Calculated properties

1T-HfS2 (space group P-3m1), -4.5% uniaxial strain along [11-20], other dimensions held | rev-vdW-DF2 | total energy per atom referenced to zero strain 22.57 meV per atom | σ (uniaxial, tension positive) -7.478 GPa
AuInPd2 (space group P4/mmm) | rSCAN | DOS within ~0.2 eV of E_F 0.281 states/eV per atom
AuSn (space group P21/m) | LDA | formation energy from the elements -0.13 eV/atom [measured: AuSn (hexagonal, P63/mmc): formation enthalpy = -30.5 kJ/mol (298 K)]
HgCd4Se2Te3 (space group R3m) | Stillinger-Weber (force field) | G_VRH 21.74 GPa | Young's modulus (Voigt–Reuss–Hill average) 56.43 GPa | C11 77.60 GPa | C12 31.82 GPa | C13 29.49 GPa | C33 81.36 GPa